Calculations on trigonal Ga₃AlN₄ (P3m1) (-0.5% biaxial strain in the (10-10) plane) with BLYP+D3 yield a mean electron mass of 0.22 m_e.
With PBE, we obtain for Pb2ZrTiO6 (I4/m) (remark: doubtful) a mean electron mass of 0.80 m_e.
With PBEsol, we obtain for monoclinic MgCdZn₂S₄ (Cm) a mean electron mass of 0.18 m_e.
Calculations on monoclinic HfPtSe₄ (P2/m) with rSCAN (remark: doubtful: the gap is so narrow that the bands may be inverted) yield a mean electron mass of 0.45 m_e.